First-principles data

Crystal  Case  Method  Remark  Contribution of the assigned motion to the band [%]
alpha-cristobalite SiO2 (101) surface carrying 4.9 × 10¹⁴ single silanols/cm²  band of the scissor of CH2 bonded to C and N (mixed with the scissor of CH2 bonded to two C; 3 modes per cell) at the reacting site after the step O-H* + SiMe3(NC4H8) → O-SiMe2(NC4H8)* + CH4, cell area 1.6 nm²  r2SCAN+rVV10  the product may have lower forms  64